Task: estimate the TASK on r²SCAN geometries result for InP:C (F-43m, N_C = 3.1×10²⁰ cm⁻³, 1.56% of In sites) (neutral dopant superlattice, lattice fixed at the undoped r2SCAN+rVV10 value, 3m site, without SOC) (remark: not checked against measurements; another form is close in energy, and other methods may prefer it).
Answer: band velocity relative to the undoped band's (corrected for the array's band folding, conduction band, at the level that one electron per dopant would reach) 0.97, spectral weight kept by the unfolded band (conduction band, at the level that one electron per dopant would reach) 62 %, share of the band on C (conduction band, at the level that one electron per dopant would reach) 0.5 % and share of the band on the replaced atom before doping (conduction band, at the level that one electron per dopant would reach) 0.9 %

Q: What does HSE06 on r²SCAN geometries give for an O atom (bonded to 2 In and 2 Ga; 3.36 Å from the defect) at interstitial H (charge -1; as H on metal; nearest metals Ga at 1.5 Å, In at 2.3 Å, Ga at 2.3 Å, Ga at 3.5 Å and Ga at 3.5 Å) in amorphous oxide of In and Ga in the atomic ratio 1:5 (remark: such values missed their lab check; a learned potential made the glass; usually not the lowest form at this charge; includes a lasting rearrangement of the glass)?
A: The quadrupole coupling C_Q of ¹⁷O is 2.36 MHz.

Q: What does r²SCAN+rVV10 give for the etch step (*Ge)GeCl3 + Cl2(g) → *GeCl + GeCl4(g) (Cl2 breaking the last Ge-Ge back bond; once the site has reacted with 2 HCl) on H-Ge(111) surface with each top Ge atom singly terminated (cell area 1.25 nm²) (remark: not checked against measurements; may include the relief of strain in an etched pit)?
A: The reaction energy (from the separated reactants to the separated products) is -2.44 eV.

Q: What does optB88-vdW//rev-vdW-DF2 give for CH₃ adsorbed on the MeCp-precovered Rh(111) surface (1.9 MeCp/nm²) (supercell area of 1.57 nm²) (remark: the same calculation in rev-vdW-DF2 missed its lab check on clean surfaces; the clean surface's cell may differ in width)?
A: The change in adsorption energy from the clean surface (positive if weaker) is -0.02 eV.

Task: estimate the DFT-r2SCAN result for interstitial F at the Si core of the 30° Shockley partial in SiC (space group F-43m) (Burgers vector 1/6⟨112⟩, line along ⟨110⟩, glide plane (111), core structure: glide set, with its core atoms paired along the line, one defect per 12.3 Å of line) (remark: this method missed its lab check in Si).
Answer: binding energy to the dislocation (positive if they attract, Fermi level 0.49 eV above the valence band) 3.72 eV and binding energy to the dislocation (positive if they attract, Fermi level 1.72 eV above the valence band) 1.71 eV

Task: estimate the rev-vdW-DF2 on r²SCAN+rVV10 geometries result for the reaction Si-C + HCl → Si-Cl + H-C of one molecule with one Si-C bond in SiOCN glass (H atomic fraction 11%, model stoichiometry Si₄₀O₄₀N₁₈C₁₀H₁₄) (scission of one typical 2.02 Å bond, first shell of attacked Si: 2 O + 2 C, of departing C: 4 Si, Si–C–Si angles involving this bond 100°, 110° and 122°) (remark: barely checked against measurements; the glass is a bond-switching model; other bonds change too; probably about 0.2 eV too low, to judge by coupled cluster on molecules; the highest of 2 saddles).
Answer: transition-state energy (relative to the free gas and the empty glass) 1.86 eV and activation barrier (from the molecule's lowest state beside the bond) 2.20 eV

Q: What does DFT-r2SCAN give for Nb migration by the interstitial mechanism in Mo2C (space group Pbcn) (axes a < c < b) (remark: not checked against measurements)?
A: The migration barrier (along [20-1]) is 1.50 eV, the migration barrier (in all three dimensions) is 1.58 eV, the solution energy at the highest saddle (against bulk Nb) is 6.51 eV, the energy of the true interstitial above the lowest form, where it takes a host atom's site is 0.67 eV and the migration barrier as a true interstitial, never resting on a host atom's site is 0.91 eV.

Q: What does optB88-vdW on rev-vdW-DF2 geometries give for an ordered monolayer of the phosphonic acid C6H2F5O3P (R-PO(OH)2 → RPO3H* + ½ H2, R = pentafluorophenyl) on clean RuAl(110) (areal density 3.19 nm⁻², 2-molecule supercell) (remark: not checked against measurements; r2SCAN+rVV10's magnetism here may be an artefact; noisy by about 0.05 eV)?
A: The work function of the uncoated surface is 4.92 eV.